{"formula": "cubic diamond (C)", "case": "Mg–Be defect pair (Mg_C–Be_C), charge +1, spin 1/2, about Cs symmetry, nucleus: C with 4 C at 1.54 to 1.55 Å, 2.39 Å from the atom with the most spin, mean of 2 alike", "xc": "r2SCAN on HSE06 geometries", "remark": "in a test radical the isotropic part was over 25% off the all-electron value", "¹³C Fermi contact term a [MHz]": 22.1, "b(¹³C) (where A∥ = a + 2b) [MHz]": 4.52}